Simulation summary

Fe<sub>8</sub>Mn<sub>4</sub>GeSi<sub>3</sub> (space group R-3m); r2SCAN; electrons per atom (filled shells, Mn 3d) 5.8; band centre from the Fermi level (filled shells, Mn 3d) -2.57 eV; electrons per atom (filled shells, Fe 3d) 7.1; band centre from the Fermi level (filled shells, Fe 3d) -1.95 eV; electrons per atom (filled shells, Ge 4s) 1.4; band centre from the Fermi level (filled shells, Ge 4s) -10.17 eV
BaSrIr2N2 (space group P-4m2); r2SCAN (remark: metallic, and in good metals electrons carry most of the heat); bulk over shear modulus 2.19; longitudinal sound speed 4.56 km/s; transverse sound speed 2.43 km/s; mean sound speed 2.71 km/s; Debye temperature 299 K; minimum lattice thermal conductivity 0.72 W/(m K)